Simulation summary

At the rSCAN level, Sr2NCl (space group R-3m) shows a calculated bandgap of 2.23 eV.

According to r²SCAN, the scandium yttrium aluminum oxide ScYAl2O6 (space group P4/mmm) (remark: doubtful: it includes the strain energy of another functional's geometry) has an enthalpy of formation of -3.40 eV per atom.